{"compound": "Ba2IrO6", "space_group": "Fm-3m", "system": "+4.5% biaxial strain in the (110) plane", "method": "HISS", "calculated energy band gap [eV]": 0.0}
{"compound": "YRuPd", "space_group": "Imma", "method": "PET-OMat-S (machine-learned potential)", "incompressibility [GPa]": 134}
{"compound": "CaSeO₄", "space_group": "I4₁/a, #88", "method": "r2SCAN", "harmonic average of the effective mass of holes over crystal directions [m₀]": 6.051}
{"compound": "Chevrel-phase NpMo6Se8", "space_group": "R-3", "system": "+1.5% biaxial strain in the (0001) plane", "observed": "unstrained NpMo6Se8 (rhombohedral, R-3): a = 9.45, c = 11.91 Å (hexagonal axes)", "method": "PBEsol", "lattice constant a [Å]": 9.389, "unit-cell parameter c [Å]": 11.75, "mass density [g cm⁻³]": 8.021, "mean nearest-neighbour (NN) spacing [Å]": 2.544, "minimum first-shell distance around Se [Å]": 2.503, "distance from Se to its farthest first-shell neighbor [Å]": 3.044}
{"compound": "TiZnSn", "space_group": "P6₃/mmc, #194", "method": "r2SCAN", "remark": "doubtful: the cell is unstable against strain in DFT", "incompressibility [GPa]": 97}
{"compound": "wurtzite InAs", "space_group": "P63mc", "system": "+1.6% biaxial strain in the (10-10) plane, other dimensions held", "method": "MACE-MPA-0 (machine-learned potential)", "strain energy per atom [meV/atom]": 5.612, "direction-averaged in-plane stress σ_ip (positive for tension) [GPa]": 1.825}
{"compound": "V₂PdSi₂", "space_group": "P4/mbm, #127", "system": "-2.25% (001) biaxial strain, out-of-plane dimension fixed", "method": "PET-OMat-S (machine-learned potential)", "strain energy per atom [meV/atom]": 18.81, "direction-averaged in-plane stress σ_ip (positive for tension) [GPa]": -10.47}
{"compound": "Sn₂TiS₆", "space_group": "P3̄1m, #162", "method": "r2SCAN+rVV10", "electron band mass [m₀]": 0.54}